Simulation summary

| formula | symmetry | system | method | remark | substitution energy E_sub [eV] |
|---|---|---|---|---|---|
| In5CuNi6 | P-6m2, #187 | Zn_In (site 2 of 4), 1/15 substitution | MACE-MPA-0 (machine-learned potential) | - | 0.00 |
| stannite copper zinc tin selenide | - | Li_Sn, 1/4 substitution | r2SCAN | - | -0.09 |
| titanium monoaluminide | P3m1, #156 | Nb_Ti (site 1 of 5), 1/20 substitution | SevenNet-0 (machine-learned potential) | - | 0.16 |
| MgCa3N | Pm-3m, #221 | Pb_Mg, 1/8 substitution | PBEsol | - | -1.83 |
| InCuSiTe4 | I-4, #82 | Cd_In, 1/5 substitution | PBEsol | - | 0.31 |
| hexagonal yttrium disilicide | - | Ca_Y, 1/8 substitution | PBEsol | - | 0.77 |
| MnCu2AgSe4 | I-42m, #121 | Pb_Ag, 1/4 substitution | OFR2 | doubtful: it includes the strain energy of another functional's geometry | -0.82 |
| Ni3Ta | P6_3/mmc, #194 | Mo_Ta, 1/6 substitution | r2SCAN+SOC | - | 1.33 |
| α-titanium | P6_3/mmc, #194 | Co_Ti, 1/36 substitution | HSE06 | - | 1.50 |
| Au5Sn | R32 | Ni substituting for Sn, 1 in 4 | optB86b-vdW | doubtful: it includes the strain energy of another functional's geometry | 0.93 |
| stannic sulfide | R-3m, #166 | substitutional vanadium impurity at the Sn site (site 2 of 2), 1/12 substitution | r2SCAN+D3(BJ) | - | -0.65 |
| ZnAg2F5 | Cc, #9 | Cd_Zn, 1/4 substitution | LDA | doubtful: it includes the strain energy of another functional's geometry | 0.56 |
| Ru6NbTa2Ti3 | P-3m1, #164 | Zr_Ta, 1/8 substitution | SOGGA11 | doubtful: it includes the strain energy of another functional's geometry | -0.57 |
| ZnHgSSe | Cm, #8 | Te_S (next to 1 Hg and 3 Zn), 1/9 substitution | r2SCAN+SOC | doubtful: it includes the strain energy of another functional's geometry | 0.39 |
| hcp elemental iron | - | Sn_Fe, 1/36 substitution | PBEsol | doubtful: it relaxed to a cell whose proportions differ from the given one's by over 8% | 1.48 |
| BeCN2 | I-4m2, #119 | Ge_C, 1/9 substitution | LAK | doubtful: it includes the strain energy of another functional's geometry | 4.19 |
| Sc5Sb3S | P-31m, #162 | Cl_S, 1/6 substitution | r2SCAN+SOC | doubtful: it includes the strain energy of another functional's geometry | 0.80 |
| fluorite-type CoSi2 | Fm-3m | Ga substituting for Co, 1 in 8 | HSE06 | - | 1.91 |
| In2TiF6 | C2/m | O substituting for F (site 1 of 2), 1 in 18 | HSE06 | doubtful: it includes the strain energy of another functional's geometry | 1.68 |
| YPt6Ga | P4/mmm | Pd substituting for Pt (next to 2 Ga, 8 Pt and 2 Y), 1 in 24 | PBEsol | - | 0.03 |
| platinous sulfide | P4_2/m, #84 | Mg_Pt (site 3 of 3), 1/16 substitution | SCAN+rVV10 | doubtful: it includes the strain energy of another functional's geometry | -1.72 |
| Sn3Sc5 | P6_3/mcm, #193 | Bi_Sn, 1/12 substitution | PET-MAD-S 1.6 (machine-learned potential) | - | 0.20 |
| BiLa3O | R-3m, #166 | F_O, 1/7 substitution | HSE06 | doubtful: it includes the strain energy of another functional's geometry | 0.92 |
| Zn2Ni2Ca3Sb4 | P-3m1, #164 | Hg_Zn, 1/6 substitution | LDA | doubtful: it includes the strain energy of another functional's geometry | 0.07 |